DFT results

1. amorphous SiO2 with 4.1 OH per nm², N atom (in C12H34N4Zr; bonded to 2 C and Zr; one of 2 alike) of reacted Zr(NEtMe)4 (turned into C12H34N4Zr (with H2 from the slab, on O)), coverage 0.69 per nm²: PBEsol ΔSCF on r²SCAN+rVV10 geometries (remark: its lab check passed, but had no case like this; one small patch, and a learned potential made the glass; the surface is metastable, as it has a lower form; other products may be lower) N 1s core-level binding energy (CLBE, from the surface's pre-adsorption vacuum level, aligned to one measured peak) 403.94 eV
2. clean (0001) surface of β-Si3N4, surface N atom (bonded to H and 2 Si; 0.3 Å below the adsorbate-free surface's top heavy atom) beside reacted HCl (split into Cl (on Si) and H (on N)), coverage 0.67 per nm²: r²SCAN ΔSCF on r²SCAN+rVV10 geometries (remark: its lab check passed, but had no case like this; the surface is metastable, as it has a lower form; other products may be lower) N 1s core-level binding energy (CLBE, from the surface's pre-adsorption vacuum level, aligned to one measured peak) 403.55 eV, E_B(N 1s) − E_B(substrate N 1s) 0.91 eV, ΔBE_initial(N 1s) vs. substrate peak 0.36 eV, final-state contribution to the N 1s core-level shift relative to the substrate peak 0.55 eV